{"compound": "Si3GeS4Se4", "space_group": "P1", "method": "HSE12", "remark": "doubtful: it includes the strain energy of another functional's geometry", "alloy formation enthalpy from the P21/c parent compounds SiSSe and GeSSe [meV per atom]": -0.211}